Simulation summary

CoNiCu (112̄0) surface (space group P3m1), 6.2 Å thick layer by GGA-PBE => net magnetization 0.83 μB per atom
B2 NiMn (110) surface, 4.1 Å thick layer by GGA-PBE => net magnetization 2.26 μB per atom
MnCoSb₄ (110) surface (space group P2/m), 5.7 Å thick layer by GGA-PBE => net magnetization 0.14 μB per atom
TiCrSe₂ (112̄0) surface (space group P3̄m1), 5.4 Å thick layer by GGA-PBE => net magnetization 1.06 μB per atom
TiCrN₂ (space group P4/mmm) by r2SCAN meta-GGA => net magnetization 0.63 μB per atom
CoNiBr₄ (space group C2/m), nanosheet, layer count 2 by AM05 => net magnetization 0.83 μB per atom
Fe₂CoAl (110) surface (space group P4/mmm), 3.9 Å thick layer by GGA-PBEsol => net magnetization 1.61 μB per atom
CuZnO₂, slab cut parallel to the (110) plane, film thickness ca. 8 Å, Miller indices {110} in the underlying tetragonal lattice, Ge substitution at the outermost Cu positions by GGA-PBEsol => net magnetization 0.12 μB per atom
Ta2NbCr3N6 (space group P31m) by optB86b-vdW => net magnetization 0.36 μB per atom
rutile VO2 (space group P42/mnm), (001) surface, 7.1 Å film by BLYP => net magnetization 0.20 μB per atom
fcc Ni by GGA-PBEsol => net magnetization 0.67 μB per atom; vs observed: saturation moment per atom 0.606 μB (extrapolated to 0 K)
L12 PtNi3 (space group Pm-3m), (111) surface, 8.3 Å film by DFT-LDA => net magnetization 0.62 μB per atom
CoPAs₂Cl₂ (space group C2) by DFT-LDA => net magnetization 0.17 μB per atom
Cs₂IrCl₆ (111) surface (space group Fm3̄m), 5.8 Å thick layer by GGA-PBE => net magnetization 0.11 μB per atom
MnNiAgGa (110) surface (space group P4mm), 4.0 Å thick layer by GGA-PBE => net magnetization 1.03 μB per atom
Co₃Tc (space group Pm3̄m) by GGA-PBE => net magnetization 0.45 μB per atom
Fe₂CoNi (010) surface (space group Cm), 5.0 Å thick layer by r2SCAN+rVV10 => net magnetization 2.18 μB per atom
CrSn₂ (space group P6₂22) by GGA-PBE => net magnetization 0.88 μB per atom
ZrTiCoSi2 (space group I-4m2), (100) surface, 5.6 Å film by revPBE => net magnetization 0.21 μB per atom
O1-CoO2 (space group P-3m1) by PBE+D3(BJ) => net magnetization 0.29 μB per atom
CaCo₂As₂ (space group I4/mmm) by r2SCAN meta-GGA => net magnetization 0.34 μB per atom
half-Heusler NiMnSb (110) surface, 6.2 Å thick layer by DFT-LDA => net magnetization 1.31 μB per atom
Fe₃Co₂Ni₇ (space group P2/m) by r2SCAN meta-GGA => net magnetization 1.45 μB per atom
FePt (112̄0) surface (space group R3̄m), 8.1 Å thick layer by GGA-PBEsol => net magnetization 1.68 μB per atom
CoNi₃ (0001) surface (space group P6₃/mmc), 6.0 Å thick layer by WC => net magnetization 0.99 μB per atom
FeNi (space group P-6m2), (11-20) surface, 6.3 Å film by vdW-DF-C09 => net magnetization 1.76 μB per atom
KFeCl₃ (space group Pnma) by DFT-LDA => net magnetization 0.80 μB per atom
MnFeSe₂ (space group P4̄m2) by GGA-PBEsol => net magnetization 0.81 μB per atom
MnCuCdAl (110) surface (space group P4mm), 6.0 Å thick layer by GGA-PBEsol => net magnetization 0.81 μB per atom
FePd2Ni4 (space group C2/m), (100) surface, 12.7 Å film by r2SCAN meta-GGA => net magnetization 0.97 μB per atom
CoNi₅Cu₂ (space group Pm) by GGA-PBE => net magnetization 0.53 μB per atom
MnFeCo (100) surface (space group Fmm2), 5.5 Å thick layer by GGA-PBEsol (remark: doubtful) => net magnetization 2.13 μB per atom